DFT results

Crystal, Space group, System, Functional, Remark, Substitutional energy [eV]
orthorhombic Ba2Mg3In4Al, C222, "Zn at the Mg position (ZnMg) (4-fold site), substitution level 1/9", r2SCAN+rVV10, -, 0.19
monoclinic WAs2, C2/m, "Au at the W position (AuW), substitution level 1/12", r2SCAN+SOC, doubtful: it includes the strain energy of another functional's geometry, 1.82
orthorhombic Sr2MnPt3Si4, C222, "Pd at the Pt position (PdPt) (4-fold site), substitution level 1/9", r2SCAN, -, 0.58
monoclinic Hf3S4Te2, C2/m, "Bi at the Hf position (BiHf) (5-fold site), substitution level 1/9", r2SCAN+D3(BJ), -, 4.20